Computed values

With r2SCAN+rVV10, we obtain for the band of the O-H stretch of hydrogen-bonded OH bonded to Si (the lower in wavenumber of 2 such; one mode per cell) at the reacting site after the step O-Hf(C5H5)(NMe2)2* → O-HfH(C5H5)(NMe2)* + MeN=CH2 (earlier: HfCp(NMe2)3 binds at O-H and loses NMe2 as HNMe2) on hydroxylated (101) face of α-cristobalite SiO$_2$ with 4.9 OH nm⁻² present as single silanols (slab model with a cell area of 1.6 nm²) (remark: such values missed their lab check in r2SCAN+rVV10; the product may have lower forms) a harmonic frequency of 3459 cm⁻¹ and a ν̃_harm with H replaced by ²H of 2524 cm⁻¹.

Calculations on arsenic substituting for silicon adjacent to beryllium substituting for silicon in 4H-CSi (4H polytype, charge 0, spin 1/2, on the hexagonal site of Si and the quasi-cubic site of Si, about C1 symmetry, nucleus: Si with 4 C at 1.86 to 1.90 Å, 1.86 Å from the atom with the most spin, the 3rd highest in isotropic coupling's size of 3 such) with HSE06 hybrid DFT (remark: the isotropic part lacks core polarization) yield a ²⁹Si Fermi contact term of 25.2 MHz and an axial component b of the ²⁹Si hyperfine tensor (A∥ = a + 2b) of 0.56 MHz.

Calculations on an O atom (bonded to 4 In; 3.61 Å from the defect) at an O vacancy (charge +2; the missing O was bonded to 3 In; nearest metals In at 2.5 Å, In at 2.6 Å, In at 2.6 Å, In at 3.4 Å and In at 3.4 Å) in amorphous In-Zn-O with In:Zn = 5:1 with LAK on r2SCAN geometries (remark: such values missed their lab check; a learned potential made the glass) yield a ¹⁷O quadrupolar coupling constant C_Q of -2.95 MHz.

With HSE06 hybrid DFT, we obtain for an H interstitial near the interface of fully strained Al$_{0.5}$Ga$_{0.5}$N on GaN(0001) (in the GaN layer, 5.3 Å from its Ga-polar (0001) boundary with Al$_{0.5}$Ga$_{0.5}$N (interface 1), +1 state bonded to 1 N, -1 state to 3 Ga) (remark: one site in one model; one charge is only metastable; its depth differs with its charge; this method missed its lab check; includes rebonding) a configuration-coordinate difference ΔQ between the +1 and 0 charge states of 7.5 amu^½ Å.

Calculations on Sn on C's site next to a vacancy of C in C (Fd-3m) (net spin 2 μB at charge 0 and 1 μB at charge -1) with r2SCAN meta-GGA yield a configuration-coordinate difference ΔQ between the q = 0 and q = -1 equilibrium geometries of 0.12 amu^½ Å and a maximum ionic displacement between the 0 and -1 charge states of 0.01 angstrom.

Calculations on HfO$_2$ (polar orthorhombic Pca2₁) doped with Sr on 6.25% of the cation sublattice and charge-balanced by vacancies on 3.12% of O sites (Hf$_{30}$Sr$_2$O$_{62}$ SQS (one configuration), (111) film strained biaxially by -2%, collective polarization reversal with role reversal of polar and spacer layers) with r2SCAN+rVV10 (remark: this method missed its lab check; real films switch at far lower fields) yield an ideal coercive field from the steepest point of the switching energy profile, forward of 7.3 MV/cm and an intrinsic coercive field from the maximum slope of the switching path, backward of 4.9 MV/cm.

Calculations on an In atom (neighbours O at 2.06, 2.07, 2.17, 2.18, 2.32 and 2.42 Å; nearest metal Zn at 2.97 Å; 7.2 Å from the defect) at an O vacancy holding one H (charge 0; as H on metal; the missing O was bonded to 2 Ga and 1 Zn; nearest metals Ga at 1.7 Å, Zn at 2.0 Å, Ga at 2.3 Å, Zn at 3.0 Å and Zn at 3.4 Å) in amorphous InGaZnO$_4$ with a low mass density of 5.24 g cm⁻³ with r2SCAN meta-GGA (remark: a learned potential made the glass; it may ionize in a larger cell; this form is never the stable one in HSE06) yield a spin-up minus spin-down s-electron count in the atomic PAW sphere of 0.003 electrons, a p-projected spin density integrated over the atomic PAW sphere of 0.001 electrons and a d-orbital spin population in the atom's PAW sphere of 0.000 electrons.

Calculations on RuH2(PF3)4 adsorbed on Ru(0001) precovered with 7.5 O per nm² (1.59 nm² cell) with rev-vdW-DF2 (remark: an adsorbed state may be short-lived; it may split as it lands) yield a longest Ru-H bond length in the adsorbate of 1.87 angstrom.

With HSE06 on r2SCAN+rVV10 geometries, we obtain for polar orthorhombic (Pca21) HfO2 with Ca on 6.25% of the cation sites and compensating vacancies on 3.12% of the O sites ((001) film at +2% biaxial strain, one quasi-random Hf30Ca2O62 cell, uniform polarization reversal through the tetragonal structure) a calculated E$_{gap}$ (at the transition state) of 5.55 eV.

With r2SCAN meta-GGA, we obtain for interstitial H in amorphous In-Al-Zn oxide (In:Al:Zn = 3:1:2) (mean over sites) (remark: a learned potential made the glass; not checked against measurements; the RPA puts such levels lower in energy; some of its traps are shallow in r2SCAN, and may ionise in a larger cell) a (+/-) charge transition level below the CBM of -0.79 eV and a position of the +1/-1 charge-state transition below the conduction band bottom, once each charge state has taken any downhill hop of -0.80 eV.

Calculations on a 4-atom Mg nanocluster on a single-layer 1T-HfS$_2$ nanosheet (most stable structure located, not reacted with the substrate) with r2SCAN+rVV10 (remark: this method missed its lab check) yield an energy released per atom when isolated adatoms aggregate into the cluster (positive if exothermic) of -0.13 eV, an energy to remove one atom from the cluster as an isolated adatom of -0.09 eV, a formation energy per metal atom (reference: bulk metal) of 0.43 eV, an E$_b$/n relative to isolated gas-phase atoms (positive = bound) of 1.39 eV and an E$_{frag}$ (2 + 2 atoms, fragments adsorbed) of 0.15 eV.

Calculations on thermal ALD of NiSi on Ni/Si-terminated NiSi(111) from Ni(EtCp)2, then SiHCl3, then H2 (doses: 10 Pa for 2 s then 100 Pa for 10 s then 100 Pa for 10 s, with 5 s purges) with a mean-field microkinetic model on optB88-vdW//rev-vdW-DF2 (worse than guessing on published processes) (remark: this model missed its lab check; growth from the precursor alone may be false; the model has no sink for the precursor's carbon, so any that stays limits growth; no growth of NiSi; that may be false, as this functional puts deposition too far uphill) yield a net Ni loading per cycle at T = 100 °C of 0.014 atoms/nm² and a net Si loading per cycle at T = 100 °C of 0.00 atoms/nm².

Calculations on an In atom (neighbours O at 2.11, 2.18, 2.21, 2.21, 2.22 and 2.53 Å; nearest metal Zn at 2.91 Å; 3.64 Å from the defect) at an O vacancy with one H 3.6 Å away (charge 0; as H on metal; the missing O was bonded to 2 In and 2 Zn; the metals nearest to the vacant site are In at 1.9 Å, In at 2.2 Å, Zn at 2.3 Å, Zn at 2.5 Å and In at 3.5 Å) in non-crystalline In–Ga–Zn oxide with [In]:[Ga]:[Zn] = 1:1:4 with r2SCAN meta-GGA (remark: not checked against measurements; a learned potential made the glass; it may ionize in a larger cell; this method's Ga and In couplings were 30 to 70% too small in two measured radicals; the isotropic part lacks core polarization; this form is never the stable one in HSE06) yield an isotropic ¹¹⁵In HFCC of 43.3 MHz, a smallest-magnitude principal value of the ¹¹⁵In hyperfine tensor of 41.9 MHz, an A$_{mid}$(¹¹⁵In) (hyperfine principal value of intermediate magnitude) of 42.4 MHz and a largest-magnitude principal value of the ¹¹⁵In hyperfine tensor of 45.7 MHz.

Calculations on gaseous SiF2I2 (name: difluorodiiodosilane) with binary-encounter-Bethe (BEB) theory on G0W0 levels//ωB97X-D3(BJ) (remark: this method missed its lab check) yield a maximum total ionisation cross section by electron impact of 14.5 Å².

With HSE06 ΔSCF on r2SCAN geometries, we obtain for fluorine substituting for oxygen adjacent to gallium substituting for zirconium in m-O$_2$Zr (charge -2, on the O site with 3 Zr at 2.05 to 2.16 Å, atom: Zr with 6 O at 2.05 to 2.25 Å and 1 F at 2.21 Å, 2.2 Å from the defect) (remark: such values missed their lab check, which had only other elements) a binding-energy shift of the Zr 3d photoemission peak from its position in the defect-free material of -0.70 eV.

With PBE0-D3(BJ)//ωB97X-D3(BJ), we obtain for the gas-phase abstraction Ta((CH3)3CN)(N(CH3)2)3 + OH → Ta((CH3)3CN)(CH3NCH2)(N(CH3)2)2 + H2O (remark: the same calculation in ωB97M-V missed its lab check on transition metals' reaction enthalpies) an enthalpy of reaction at 298 K of -117.6 kJ mol⁻¹.

With HSE06 hybrid DFT, we obtain for substitutional indium adjacent to an interstitial nickel atom in c-Si (charge 0, spin 1/2, about Cs symmetry, nucleus: Ni with 5 Si at 2.27 to 2.37 Å and 1 In at 2.53 Å, part of the defect and with the most spin) a spin density integrated over the atom's Voronoi cell of 0.422 electrons, a p-projected spin magnetization within the atom's PAW sphere of -0.002 electrons and a d-orbital spin population in the atom's PAW sphere of 0.452 electrons.

With r2SCAN meta-GGA, we obtain for P6_3mc ZnO with a substitutional Cd_Zn concentration of 5.9×10²⁰ cm⁻³ (1.39% of Zn sites) (periodically doped with neutral impurities, r2SCAN cell parameters from before doping, excluding SOC) (remark: the same calculation in HSE06 missed its lab check) a calculated bandgap shift upon doping, measured between the host-like band edges of -0.023 eV.

Calculations on initially bare β-Si3N4(10-10), after adsorbing 9.1 H per nm² (1.32 nm² cell) with r2SCAN+rVV10 (remark: a rebuilt layer, which a real surface needn't reach) yield a mean Bader charge before modification of surface Si bonded to 1 H of the added atoms of 3.12 e, an average Bader charge on surface Si atoms with 1 added H, after surface modification of 3.12 e, a pre-modification average Si–N back-bond distance (bonds that remain unbroken) at surface Si sites that bind 1 added H of 1.666 angstrom and a final mean length of surviving Si–N back bonds at surface Si coordinated by 1 added H of 1.731 angstrom.

With r2SCAN+rVV10, we obtain for antipolar orthorhombic (Pbca) HfO2 with Sc on 3.12% of the cation sites and P on 3.12% of the cation sites (stress-free, one quasi-random Hf30ScPO64 cell) (remark: not checked against measurements) a total energy difference with respect to the polar Pca2_1 polymorph of -5.3 meV per formula unit.

With TASK, we obtain for O vacancy with added N near the amorphous SiO$_2$/amorphous InGaZnO$_4$ interface (model 2) (within non-crystalline InGaZnO$_4$, 0.5 Å from interface no. 1) (remark: one site in one model; one charge is only metastable; the glass itself may hold the carrier; includes a wider rearrangement of the stack; an unsure charge correction; the same calculation in HSE06 missed its lab check) a (+4/+3) charge transition level above the VBM of amorphous InGaZnO$_4$ of 2.99 eV.

With optB88-vdW//rev-vdW-DF2, we obtain for the splitting of surface-bound RhCl₃ into surface-bound RhCl₂ and Cl on the Al/Rh-terminated (110) face of RhAl already carrying 3.0 CH₃CH(CH₂)CH₃ adsorbates per square nanometer (supercell area of 1.01 nm²) (remark: the same calculation in rev-vdW-DF2 missed its lab check on clean surfaces' barriers; the layer rearranges into a higher form than its reference, and a lower one may exist) an E$_{TS}$ relative to the gas-phase reactant of -4.50 eV and a change in apparent activation energy relative to the clean surface, both measured from the gas phase of 0.05 eV.

Calculations on the band of the antisymmetric C-H stretch of CH3 bonded to Al and Ir (the lower in wavenumber of 2 such; one mode per cell) at the reacting site before the step Cl* + AlMe2* → AlMe2Cl (earlier: AlMe2Cl monomer dissociates at its bond to Cl) on adsorbate-free Ir(111) (slab model with a cell area of 1.0 nm²) with rev-vdW-DF2 (remark: such values missed their lab check in r2SCAN+rVV10) yield a harmonic frequency of 2949 cm⁻¹.

With LAK ΔSCF on r2SCAN geometries, we obtain for an O atom (of a hydroxyl; neighbours Ga at 1.91 Å (which has 5 O), Ga at 1.96 Å (5 O); H at 0.986 Å; 0.99 Å from the defect) at interstitial H (charge -1; as a hydroxyl; nearest metals Ga at 2.4 Å, Ga at 2.5 Å, Ga at 2.5 Å, Ga at 2.7 Å and Ga at 2.8 Å) in amorphous In-Ga-O with In:Ga = 1:5 (remark: a learned potential made the glass; metals trap two of the electrons, and in HSE06 such forms are almost never as stable as charge +1; without the cell's charged background, about 0.2 eV higher per unit of positive charge) an oxygen 1s core-level binding energy minus its mean value in the film without defects of 1.37 eV.

Calculations on the aqueous cleavage of the Ge-Ge bond of GeH2-Ge on an edge of a ten-atom cage cut from germanium and capped with H, as on a (100) face (a cluster model of germanium) by HF (3 further explicit waters, etchant at 1 mol/L, direct path with no adduct) with ωB97M-V/C-PCM//B3LYP-D4 (remark: this method missed its lab check; the change with temperature is unreliable; ωB97M-V's barriers for Ge and SiGe are far above those from measured etch rates) yield a log10 k (Eyring, per bond, k in s⁻¹, 80 °C, 1 M etchant) of -14.1.

Calculations on the reaction WF6(g) + 3/2 SiH3CH3(g) → W(s) + 3/2 SiF4(g) + 9/4 H2(g) + 3/2 CH3(g) with CCSD(T) with measured sublimation enthalpies yield a ΔH$_r$ at 298 K of -3.35 eV.

Calculations on an intermediate of the gas-phase silylation Rh(hfac)(CO)2 + SiHCl3 → Rh(SiCl3)(CO)2 + Hhfac (singlet, whose only reacting bonds are the old Rh-O and the new Rh-Si; Hhfac: hexafluoroacetylacetone (enol), hfac: hexafluoroacetylacetonate) with ωB97X-D3(BJ) yield a S − S(separated reactants) at 298 K and 1 bar of -158.4 J/(mol K), a Rh–H distance for the extra bond between the two reactants of 1.55 angstrom, a Mayer bond order of the extra rhodium–hydrogen bond connecting the two reactant fragments of 0.88 and a Hirshfeld charge of the first reactant fragment of 0.17 e.

Calculations on interstitial H near the interface of Al2O3 on cation-terminated In0.5Ga0.5As(001) (0.1 Å into the amorphous Al2O3 from interface 1, the upper cation-terminated (001) face of In0.5Ga0.5As against Al2O3, bonded to 1 O at charge +1, bonded to 1 O at charge -1) with HSE06 hybrid DFT (remark: one site in one model; shallow levels aren't counted) yield a charge state with the lowest formation energy at every Fermi level in the In$_{0.5}$Ga$_{0.5}$As gap of 1 e.

With LAK ΔSCF on r2SCAN geometries, we obtain for a Zn atom (neighbours O at 2.00, 2.01, 2.03, 2.04 and 2.48 Å; nearest metal Zn at 2.80 Å) in non-crystalline In–Ga–Zn oxide with [In]:[Ga]:[Zn] = 5:1:3 (quenched structure 6, no defects) (remark: not checked against measurements; a learned potential made the glass) a zinc 2p core-level binding energy minus its mean value in the film without defects of 0.07 eV.

With r2SCAN+rVV10 on r2SCAN geometries, we obtain for an extra Rh atom in amorphous silicon oxycarbide with 9% C and no H (charge +1, Fermi level at mid-gap, mean over cells' lowest sites) (remark: not checked against measurements; the glass is a bond-switching model) a solution energy with bulk rhodium as the reference state of 3.21 eV and a solution energy with a gas-phase Rh atom as reference of -2.58 eV.

Calculations on the reaction of adsorbed cyclo[C(CHCH)CH(O)CHCHCH] with adsorbed O to adsorbed cyclo[C(CHC)CH(O)CHCHCH] and OH on Rh(100) with RPBE//rev-vdW-DF2 (remark: not checked against measurements) yield a ΔE$_{rxn}$ (species adsorbed separately) of -0.14 eV.

Calculations on the etch step (*Si)2GeCl2 + HCl(g) → (*Si)GeCl3 + *SiH (HCl breaking the Ge-Si back bond; once the site has reacted with 1 HCl) on Si$_{0.5}$Ge$_{0.5}$(100)-(2×1):Cl (one Cl per dimer atom) (1.22 nm² slab cell, reaction at the Ge with starting bonds of 2.17 and 2.19 Å to Cl and 2.41 and 2.43 Å to Si, of which the 2.43 Å one is cleaved) with transition-state theory on r2SCAN+rVV10 (remark: this method missed its lab check on barriers; includes the strain of a crowded layer; one random arrangement of the alloy) yield a log₁₀[r(1 Torr, 25 °C)/s⁻¹] for reaction from the gas phase (r per free site) of -23.1, a log₁₀[r(1 Torr, 250 °C)/s⁻¹] for reaction from the gas phase (r per free site) of -12.0, a log₁₀[r(1 Torr, 600 °C)/s⁻¹] for reaction from the gas phase (r per free site) of -6.0, a common logarithm of the rate coefficient in s⁻¹ for crossing the barrier from the adsorbed state at 25 °C of -17.4 and a common logarithm of the rate coefficient in s⁻¹ for crossing the barrier from the adsorbed state at 250 °C of -5.2.